Calculated properties

Q: What does PBEsol give for a (100)-oriented SrMnRhGe2 surface in I-4m2 (4.1 Å film)?
A: The net magnetic moment is 0.72 μB per atom.